reaction NiCp(NO)* → Ni(cyclo[CCHCHCHCH])(NO)* + H* on Ni-terminated δ-Ni2Si(100) (axes b < a < c) precovered with 7.6 H per nm², 1.05 nm² cell | r2SCAN+rVV10//rev-vdW-DF2 (remark: the same calculation in rev-vdW-DF2 missed its lab check on clean surfaces' barriers; the layer rearranges into a higher form than its reference, and a lower one may exist; the barrier may be too high, as the path starts above the reactants' lowest state) | barrier height from the adsorbed reactant to the transition state 1.77 eV
the reaction Ru(C6H6)(tmm)* → Ru(cyclo[CCHCHCHCHCH])(tmm)* + H* on Ru(0001) precovered with 7.5 NH per nm², 1.59 nm² cell, tmm: trimethylenemethane | r2SCAN+rVV10//rev-vdW-DF2 (remark: the same calculation in rev-vdW-DF2 missed its lab check on clean surfaces' barriers; the layer has a lower arrangement that the search missed; the barrier may be too high, as the path starts above the reactants' lowest state) | barrier height from the adsorbed reactant to the transition state 0.71 eV | coverage-induced shift of the transition-state energy from its clean-surface value, both relative to the gas phase 0.78 eV
reaction Al(CH3CH(CH2)CH3)2(dmap)* → Al(CH3CH(CH2)CH3)2* + dmap* on Al/Cu-terminated θ-CuAl2(101), dmap: 1-dimethylamino-2-propoxide | r2SCAN+rVV10//rev-vdW-DF2 (remark: the same calculation in rev-vdW-DF2 missed its lab check; the surface itself rearranges; DFT didn't follow the whole path) | barrier height from the adsorbed reactant to the transition state 1.35 eV | apparent activation energy relative to the gas-phase reactant -0.55 eV
Co(CH3CH(CH3)NC(CH3)NC(CH3)CH3)* dissociating to Co* + CH3CH(CH3)NC(CH3)NC(CH3)CH3* on CoSi(100) terminated by both Co and Si | rev-vdW-DF2 (remark: this method missed its lab check; the path may rise further; only an estimate, as no saddle converged) | barrier height from the adsorbed reactant to the transition state 1.04 eV
the reaction Sc(N(CH3)2)3* → Sc(N(CH3)2)2* + N(CH3)2* on Al/Sc-terminated Al3Sc(111) precovered with 3.4 CH3CH(CH2)CH3 per nm², 2.03 nm² cell | rev-vdW-DF2 (remark: this method missed its lab check on clean surfaces' barriers; the saddle has no imaginary mode on a rigid slab) | barrier height from the adsorbed reactant to the transition state 1.42 eV | apparent activation energy relative to the gas-phase reactant 0.61 eV
MoOF4(ads) → MoF4(ads) + O(ads) on Mo(110) at a C2H5 precoverage of 3.6 nm⁻², 1.12 nm² cell | rev-vdW-DF2 (remark: this method missed its lab check on clean surfaces' barriers; the layer rearranges into a higher form than its reference, and a lower one may exist; it may split as it lands) | barrier height from the adsorbed reactant to the transition state 0.20 eV
splitting of CH2NH* into CH2* + NH* on the mixed aluminum/ruthenium-terminated RuAl(110) surface | optB88-vdW//rev-vdW-DF2 (remark: the same calculation in rev-vdW-DF2 missed its lab check) | barrier height from the adsorbed reactant to the transition state 1.08 eV | apparent activation energy relative to the gas-phase reactant -0.72 eV
N2O(a) → N2(a) + O(a) on the Ir(111) surface with a preadsorbed oxygen density of 9.7 atoms/nm², 1.03 nm² cell | RPBE//rev-vdW-DF2 (remark: the layer rearranges into a higher form than its reference, and a lower one may exist; the search may have missed a lower arrangement of the layer; the reactant is unbound in this method, so this means little) | barrier height from the adsorbed reactant to the transition state 1.38 eV
reaction C2H4* → 2 CH2* on Al/Cu-terminated η2-CuAl(001) (axes b < c < a) | rev-vdW-DF2 (remark: this method missed its lab check; a much lower path may exist) | barrier height from the adsorbed reactant to the transition state 2.30 eV | apparent activation energy relative to the gas-phase reactant 0.92 eV
formation of AlCl2* and Cl* from AlCl3* on the Al/Ni-terminated NiAl(110) slab at an initial coverage of 22.4 Ni* per nm², 0.94 nm² cell | rev-vdW-DF2 (remark: this method missed its lab check on clean surfaces' barriers; the surface itself rearranges; the program warned about an electronic state; the layer rearranges into a higher form than its reference, and a lower one may exist) | barrier height from the adsorbed reactant to the transition state 0.21 eV
splitting of CoH(PF3)3* into CoH(PF3)2* + PF3* on the mixed cobalt/silicon-terminated CoSi2(110) surface | optB88-vdW//rev-vdW-DF2 (remark: the same calculation in rev-vdW-DF2 missed its lab check) | barrier height from the adsorbed reactant to the transition state 0.73 eV
reaction Mo(CH3NCH2)(N(CH3)2)* → Mo(N(CH3)2)* + CH3NCH2* on Mo/Si-terminated tetragonal MoSi2(110) | optB88-vdW//rev-vdW-DF2 (remark: the same calculation in rev-vdW-DF2 missed its lab check; the saddle has no imaginary mode on a rigid slab; a much lower path may exist) | barrier height from the adsorbed reactant to the transition state 1.46 eV
fragmentation of surface-bound IrCl(CO)3 into surface-bound IrCl(CO)2 and CO on IrAl(110) with Al/Ir termination and a pre-existing Ir adlayer of 15.6 atoms nm⁻², 1.02 nm² cell | optB88-vdW//rev-vdW-DF2 (remark: the same calculation in rev-vdW-DF2 missed its lab check on clean surfaces' barriers; it may split as it lands; the barrier may be far too high, as the path may not begin at the reactant's lowest pose) | barrier height from the adsorbed reactant to the transition state 0.51 eV
the reaction Al(CH3)2* → Al(CH3)* + CH3* on Al-terminated Ni2Al3(10-11) | rev-vdW-DF2 (remark: this method missed its lab check) | barrier height from the adsorbed reactant to the transition state 0.01 eV
reaction Ni(CH2CHCH2)(Cp)* → Ni(cyclo[CCHCHCHCH])(CH2CHCH2)* + H* on Si-terminated NiSi2(111) precovered with 5.2 CH2CHCH2 per nm², 1.15 nm² cell | RPBE//rev-vdW-DF2 (remark: the surface itself rearranges; the layer rearranges into a lower form than its reference; the layer has a lower arrangement that the search missed; the saddle has no imaginary mode on a rigid slab; counts from the reactant's rearranged layer; the search may have missed a lower arrangement of the layer; a lower path may have been missed; the reactant is unbound in this method, so this means little) | barrier height from the adsorbed reactant to the transition state 2.93 eV
elementary step cyclo[CH2CH2CH2CH2CHCH]* → cyclo[CH2CH2CH2CHCHCH]* + H* on C54-type TiSi2(131) with mixed Si/Ti termination (lattice setting a < b < c) | rev-vdW-DF2 (remark: this method missed its lab check) | barrier height from the adsorbed reactant to the transition state 0.39 eV | apparent activation energy relative to the gas-phase reactant -0.78 eV